DFT results

Formula & Space group & Case & Functional & Distance between the Al-P neighbours that the load stretches most (at 27.5% tensile strain) [Å] & Distance between the Al-P neighbours that the load stretches most (at 30% tensile strain) [Å] \\
\hline
AlP & F-43m, cubic & in tension along [100], other stresses relaxed & r2SCAN & 2.536 & 2.558 \\